Calculated properties

| crystal | space group | case | method | remark | solution energy without ZPE correction [eV] | energy of dissolution (r2SCAN ZPVE included) [eV] |
|---|---|---|---|---|---|---|
| tungsten silicide (WSi2) | I4/mmm, no. 139 | C trapped at a vacancy of W, C neighboring 5 Si, incl. W vacancy formation, μ_C from CH4 with H2 as product, μ_W from pure W | PBEsol on rescaled r²SCAN geometries | not checked against measurements; vacancy energies converge slowly with the cell's size in this crystal | 7.21 | 6.67 |